r2SCAN meta-GGA gives F diffusion along the coherent interface of W(001) with TiN(001) (matched at 1:1 surface cells, rotated by 0°, TiN strained by 5.9% and 5.9%) (remark: this method missed its lab check; an idealized interface; metastable, as the host can rebuild around the defect) a migration barrier of the interstitial F (along [010]) of 0.73 eV and a migration barrier of the interstitial F (along [-100]) of 0.73 eV.